Computed values

Q: What does r2SCAN+rVV10 give for Pd2Ag3 [#71]?
A: The formation energy per atom is -0.1 eV atom⁻¹.

Q: What does DFT-HSE06 give for barium hexaboride [#221]?
A: The calculated VBM–CBM gap is 0.4 eV.

Task: estimate the DFT-r2SCAN result for Sr5Rh16O32 [#10].
Answer: theoretical density 5.85 g/cm3, decomposition energy (negative if stable) 23 meV/atom, E_coh 4.91 eV atom⁻¹ and electronic density of states at the Fermi level N(EF) 0.37 per eV per atom

Task: estimate the DFT-r2SCAN result for TaW2Al [#129].
Answer: calculated VBM–CBM gap 0.0 eV

Task: estimate the DFT-r2SCAN result for a (100)-oriented surface of CuSbTe [#62].
Answer: surface formation energy 0.3 J m⁻²

Task: estimate the DFT-r2SCAN result for MgNi2Ge [#225].
Answer: average volume per atom 12 Å3/atom

Q: What does DFT-r2SCAN give for CoNbO4 [#13]?
A: The bulk modulus K is 226 GPa.

Q: What does DFT-r2SCAN give for V3O7 [I4/mmm]?
A: The formation energy per atom is -2.5 eV atom⁻¹.
Experimentally, V3O7 (C2/c) has a formation enthalpy of -2327.9 kJ/mol (298 K).

Q: What does DFT-r2SCAN give for cubic germanium monosulfide [#225]?
A: The formation energy per atom is -0.1 eV atom⁻¹.
Experiment gives GeS (orthorhombic, Pnma) a formation enthalpy of -69 kJ/mol.

Q: What does DFT-r2SCAN give for Ti3Si [#194]?
A: The mean formation energy of a set of vacancies is 1.64 eV.

Q: What does DFT-r2SCAN give for MgSc2HfTe6 [#12]?
A: The optical dielectric constant calculated with r2SCAN is 10.67.

Task: estimate the DFT-r2SCAN result for ScHfSb [#194] (nonmagnetic calculation).
Answer: average volume per atom 22 Å3/atom

Task: estimate the DFT-r2SCAN result for a (102)-oriented surface of Li3Ag2AuGa4Al2O12 [#12].
Answer: surface formation energy 1.3 J m⁻²

Task: estimate the DFT-PBEsol result for Hf2ZrPbB5 [#187].
Answer: theoretical density 10.61 g/cm3, decomposition energy (negative if stable) 38 meV/atom and electronic density of states at the Fermi level N(EF) 0.23 per eV per atom

Task: estimate the DFT-r2SCAN result for interstitial H in Ta3CrC4 [R-3m].
Answer: change in total magnetic moment of the cell on adding one H atom 0.04 μB

Task: estimate the DFT-r2SCAN result for YHf15Ge16 [#8].
Answer: average volume per atom 18 Å3/atom

Q: What does DFT-r2SCAN give for normal spinel magnesium orthostannate [#227]?
A: The bulk modulus K is 158 GPa.

Task: estimate the r2SCAN+rVV10 result for Pd3Pb3Bi4 [R-3] (no spin).
Answer: average volume per atom 27 Å3/atom

Task: estimate the r2SCANh result for TlAgZn2Se4 [#121].
Answer: formation energy per atom -0.6 eV atom⁻¹

Task: estimate the optB86b-vdW result for barium iodide [#164].
Answer: formation energy per atom -1.8 eV atom⁻¹
Measurements on BaI2 (Pnma) find a formation enthalpy of -602 kJ/mol (298 K).

Q: What does DFT-r2SCAN give for BaCu2O4 [#65]?
A: The net magnetic moment μ is 0.0 μ_B/atom.

Q: What does DFT-r2SCAN give for LiCaLaWO6 [#4]?
A: The bulk modulus K is 110 GPa.

Task: estimate the G0W0 with spin-orbit coupling result for Rb3VOSe3 [#62].
Answer: calculated VBM–CBM gap 3.3 eV

Q: What does r2SCAN+D4 give for Lu2C [#164]?
A: The calculated VBM–CBM gap is 0.0 eV.